methylated amorphous SiO2 (a model of SiOCH), with 2.8 Si-CH3 and 1.4 OH per nm², reaction O-H* + HfCl4 → O-HfCl3* + HCl, 1.45 nm² cell, gas at 10 Pa; transition-state theory on ωB97M-V//r²SCAN+rVV10 (remark: r2SCAN+rVV10 missed its lab check on sticking probabilities; one patch of a glass that a learned potential made; the slab may have a lower form); Arrhenius activation energy of the surface reaction starting from the adsorbed state at 250 °C: 0.75 eV; decadic logarithm of the rate coefficient in s⁻¹ for reaction out of the adsorbed state at 250 °C: 5.2; log10(k_rev/s⁻¹) at 250 °C: 7.9; log10 γ (γ = reaction probability per collision) at 250 °C: -2.0